First-principles data

r2SCAN predicts that Mg2Pt5Cu [I4/mmm] (remark: metallic, and in good metals electrons carry most of the heat) has an electronic thermal conductivity by Wiedemann Franz at 300 K of 73 W/(m K), a bulk over shear modulus of 2.32, a longitudinal sound speed of 4.44 km/s, a transverse sound speed of 2.32 km/s, a mean sound speed of 2.60 km/s, a Debye temperature of 315 K and a minimum lattice thermal conductivity of 0.84 W/(m K).
r2SCAN+SOC gives CsIO$_{4}$ [Pnma] a valence spin splitting of 0.00 meV, a valence spin splitting coefficient α of 0.00 eV Å, a conduction spin splitting of 0.00 meV and a conduction spin splitting coefficient α of 0.00 eV Å.
r2SCAN predicts that Ca5CuIn4 [P4/mmm] has a states at the Fermi level per eV per atom of its element (Ca 3d) of 0.39, a states at the Fermi level per eV per atom of its element (Cu 3d) of 0.056, a states at the Fermi level per eV per atom of its element (In 5s) of 0.046 and a states at the Fermi level per eV per atom of its element (In 5p) of 0.49.
r2SCAN predicts that BaNiRuAs$_{2}$ [I$\bar{4}$m2] has an elastic constant (C11) of 128 GPa, an elastic constant (C12) of 24.4 GPa, an elastic constant (C13) of 62.4 GPa, an elastic constant (C33) of 105 GPa, an elastic constant (C44) of 37.4 GPa and an elastic constant (C66) of 30.9 GPa.
r2SCAN predicts that PdPtP [Pnma] has a resistivity times mean free path along worst axis of 20.7 ×10⁻¹⁶ Ω m².
r2SCAN predicts that La6Mg5Sn [Cmmm] has an electrons per atom (filled shells, Sn 5p) of 3.0 and a band centre from the Fermi level (filled shells, Sn 5p) of -1.80 eV.
r2SCAN gives ZnPt$_{2}$Se$_{3}$ [P$\bar{3}$m1] a mean Bader charge (Zn) of 0.64 e, a mean Bader charge (Pt) of -0.07 e and a mean Bader charge (Se) of -0.17 e.
r2SCAN gives Sr$_{2}$Cu$_{3}$ [Cmcm] a mean Bader basin volume (Sr) of 22.1 Å³ and a mean Bader basin volume (Cu) of 26.4 Å³.
r2SCAN gives HfTaSnC [P$\bar{3}$m1] an absorption of a small sphere in water (400 to 700 nm) of 15 μm²/μm³ and an absorption of a small sphere in water (700 to 1350 nm) of 5.5 μm²/μm³.
r2SCAN predicts that Cs$_{3}$K(SeO$_{3}$)$_{2}$ [P$\bar{3}$m1] has an electron mass (in the ab plane) of 2.8 m_e and an electron mass (along c) of 2.3 m_e.
r2SCAN predicts that TiV$_{4}$Al [Cmmm] has a quadrupole coupling size (Al) of 1.48 MHz and a highest NQR line (Al) of 0.442 MHz.
r2SCAN predicts that MgZn$_{2}$Rh$_{3}$O$_{8}$ [R$\bar{3}$m] has a largest spin moment within a sphere of 0.17 μB.